Computed values

With LDA, we obtain for cubic ZrN (+3% biaxial strain in the (001) plane, other dimensions held) a lowest optical phonon at the zone centre (negative if imaginary) of 431.5 cm⁻¹.
With PBE, we obtain for monoclinic SrAg₄SnO₄ (C2) a mean distance from the Sn site to its 4 nearest neighbours of 2.218 Å.